Simulation summary

Q: What does DFT-r2SCAN give for Li₂BaZrS₄ [I4̄2m, tetragonal]?
A: The Zr–S nearest-neighbor distance is 2.41 Å, the Li–S nearest-neighbor distance is 2.54 Å and the Ba–S nearest-neighbor distance is 3.19 Å.

Task: estimate the DFT-r2SCAN result for ordered CoGa₀.₅Al₀.₅ [P4/mmm, tetragonal].
Answer: Co–Al nearest-neighbor distance 2.47 Å and Co–Ga nearest-neighbor distance 2.47 Å